Calculated properties

At the PET-MAD-S 1.6 (machine-learned potential) level, monoclinic WInN3 in P2_1/m shows a shear modulus (VRH average) of 34.89 GPa, an aggregate Young's modulus Y (VRH) of 92.91 GPa, a Poisson's ratio (Voigt–Reuss–Hill average) of 0.331, a speed of sound (longitudinal, polycrystalline) of 4.309 km s⁻¹, a S-wave velocity of the polycrystalline material of 2.164 km s⁻¹ and a Debye characteristic temperature from elastic data of 291.8 K.

At the SevenNet-0 (machine-learned potential) level, RhIn2 in P4/mmm shows a shear modulus (VRH average) of 18.01 GPa, an aggregate Young's modulus Y (VRH) of 50.67 GPa, an elastic constant C11 of 132.2 GPa, an elastic constant C12 of 60.65 GPa, an elastic constant C13 of 76.99 GPa and an elastic constant C33 of 120.5 GPa.